First-principles data

Al₃CoRu₄ (P4/mmm) was studied in PBEsol+DMFT (remark: not the ground state), where its largest paramagnetic-state d-shell local moment at long times equals 0.880 μB, its maximum equal-time d-shell moment equals 1.644 μB and its ratio of the quasiparticle effective mass to the band mass equals 1.732. Ni₃V (P6₃/mmc) (at the lattice parameters of VCu₃) was studied in PBEsol+DMFT, where its largest paramagnetic-state d-shell local moment at long times equals 0.770 μB, its maximum equal-time d-shell moment equals 2.099 μB and its ratio of the quasiparticle effective mass to the band mass equals 1.729. PdZrSr₂O₆ (Fm3̄m) was studied in PBEsol+DMFT, where its largest paramagnetic-state d-shell local moment at long times equals 0.000 μB and its maximum equal-time d-shell moment equals 1.094 μB. Cu₂AgRu₃ (P3m1) was studied in PBEsol+DMFT, where its largest paramagnetic-state d-shell local moment at long times equals 0.384 μB, its maximum equal-time d-shell moment equals 1.612 μB and its ratio of the quasiparticle effective mass to the band mass equals 1.300.